First-principles data

| Formula | System | Functional | Remark | ⁶⁹Ga quadrupole coupling constant [MHz] | Integrated spin magnetization in the atom's Voronoi volume [electrons] |
|---|---|---|---|---|---|
| wurtzite GaN | Mn–N defect pair (Mn_Ga–N_i), charge 0, spin 5/2, about C1 symmetry, nucleus: Ga with 4 N at 1.91 to 1.98 Å, 3.36 Å from the atom with the most spin | DD-PBE0 on HSE06 geometries | a state with opposed spins is lower; not HSE06's ground state | 39.8 | 0.033 |